Simulation summary

Cu3O (space group P-31m)
functional: MS-B86bl
mean density of states in a window of roughly ±0.4 eV centred on EF: 0.267 states/eV per atom

Zn (space group Fm-3m)
functional: optB88-vdW
mean density of states in a window of roughly ±0.4 eV centred on EF: 0.317 states/eV per atom

NiPtAl4 (space group P2/m)
functional: PBEsol
mean density of states in a window of roughly ±0.4 eV centred on EF: 0.356 states/eV per atom

Ir2Fe (space group P-3m1)
functional: r2SCAN+SOC
mean density of states in a window of roughly ±0.4 eV centred on EF: 0.918 states/eV per atom
maximum atom-resolved spin moment: 2.988 μ_B
largest single-atom μ_orb (magnitude): 0.075 μ_B

Ni2Fe4Ti3Hf3 (space group I4/mmm)
functional: r²SCAN
mean density of states in a window of roughly ±0.4 eV centred on EF: 0.766 states/eV per atom
maximum phonon frequency at Γ (simulation cell): 274.7 cm-1
energy of mixing ΔE_mix (reference states: Hf3Fe2Ni and Ti3Fe2Ni, both in space group P4/mmm): 30.46 meV atom⁻¹

RuAg3Yb2Si4 (space group C222)
functional: optB88-vdW
mean density of states in a window of roughly ±0.4 eV centred on EF: 0.465 states/eV per atom

Sn4RhRu (space group I422)
functional: HSE06
remark: doubtful
mean density of states in a window of roughly ±0.4 eV centred on EF: 0.341 states/eV per atom
energy of mixing ΔE_mix (reference states: RuSn2 and RhSn2, both in space group I4/mcm): -11.99 meV atom⁻¹

La2Y2PSbBi2 (space group P2/m)
functional: BEEF-vdW
mean density of states in a window of roughly ±0.4 eV centred on EF: 0.226 states/eV per atom